Simulation summary

| Crystal | Space group | Case | Method | Result |
|---|---|---|---|---|
| rhombohedral SrAg₂Zn | R3m | (112̄0)-oriented surface, thickness t = 4.5 Å | rev-vdW-DF2 | electronic density of states near the Fermi level (within about 0.2 eV) 0.347 states/eV per atom |
| monoclinic InSeO₃F | P2₁/m | - | r2SCAN+rVV10 | calculated VBM–CBM gap 3.60 eV |
| trigonal Fe₂Ga₃ | P3̄m1 | - | MACE-MPA-0 (machine-learned potential) | cell volume per atom 14.6 Å3/atom |
| rhombohedral CdCN₂ | R3̄m | (112̄0)-oriented surface, thickness t = 12.3 Å | HSE06 hybrid DFT | ionisation energy 5.56 eV |
| monoclinic MoVSe₄ | Pm | isolated sheet, 2 ML | TM | electronic density of states near the Fermi level (within about 0.2 eV) 0.629 states/eV per atom |
| tetragonal Zr₃MoRh₂ | P4/mmm | Ti replacing Zr (14-fold site), 1 of 12 replaced | HISS | electronic density of states near the Fermi level (within about 0.4 eV) 0.440 states/eV per atom |
| In2Al4N3P3 | P3m1 | neutral N vacancy (site 2 of 3), 48-atom cell | r2SCANh | calculated largest energy gap near the Fermi level 0.271 eV; calculated highest occupied to lowest unoccupied eigenvalue gap 0.000 eV; largest local spin magnetic moment μ_spin 0.038 μ_B |
| orthorhombic CsKPtTe₂ | Imm2 | - | GGA-PBEsol | K_0 24 GPa |